First-principles data

At the ωB97M-V//ωB97X-D3(BJ) level, the gas-phase reaction MoO2Cl2 + C6H5OH → MoO2(OC6H5)Cl + HCl (second reactant: a molecular model of a phenolic hydroxyl; surface modeled: an oxidised carbon mask, or a resist) (remark: not checked against measurements) shows a ΔH‡ (298 K, singlet path, vs. separated reactants) of 40.8 kJ/mol. According to ωB97M(2)//PBE0-D3(BJ), the gas-phase reaction SiF3(NMe2) → SiHF3 + MeN=CH2 (remark: not checked against measurements) has a H_TS − H_reactants at 298 K, single step of 332.0 kJ/mol. At the PBE0-D3(BJ)//ωB97M-V level, the gas-phase reaction WCl6 + SiH4 → WHCl5 + SiH3Cl (remark: not checked against measurements) shows an enthalpy of activation at 298 K (one step, relative to separated reactants) of 91.4 kJ/mol. At the r2SCAN-D4//ωB97X-D3(BJ) level, the gas-phase reaction HfCpCl3 + SiH3OH → Hf(OSiH3)Cl3 + CpH (second reactant: a molecular model of a lone silanol, in its smallest model; surface modeled: silica) (remark: not checked against measurements) shows a ΔH‡ (298 K, singlet path, vs. separated reactants) of 45.5 kJ/mol.